## MnGa2TeSe3 in #1
r2SCAN+rVV10 and PBEsol+U results
longitudinal e_max: 0.13 C/m2
longitudinal d_max: 2.1 pC/N
largest shear piezoelectric strain coefficient: 4.8 pC/N
absolute value of the hydrostatic piezoelectric charge coefficient: 0.3 pC/N
effective g33 along the optimum direction: 22.4 mV m/N
maximum thickness-mode electromechanical coupling coefficient k_t²: 0.2 %